Calculated properties

Y$_{4}$Bi$_{2}$F (space group I4/mmm) by r²SCAN => theoretical band gap 0.0 eV